monoclinic Hf$_2$Te in C2/m
functional: GGA-PBEsol
net moment: 0.00 μB per atom

trigonal S$_2$Sc$_2$Te in P$\bar{3}$m1
functional: HSE06+D3
net moment: 0.00 μB per atom

monoclinic O$_{12}$P$_2$SZr$_2$ in Pc
functional: r²SCAN+rVV10
net moment: 0.00 μB per atom

alpha-AlBaF$_5$
functional: r²SCAN
net moment: 0.00 μB per atom

rhombohedral C$_2$NbU in R$\bar{3}$m
functional: r²SCAN
net moment: 0.00 μB per atom

Au2HgIn2Sn in R3m
functional: r²SCAN
net moment: 0.00 μB per atom

monoclinic Cu$_3$Ga$_3$Se$_2$Te$_4$ in C2
functional: r²SCAN+rVV10
net moment: 0.00 μB per atom

cubic PbTiO3 in Pm-3m
functional: r²SCAN
net moment: 0.00 μB per atom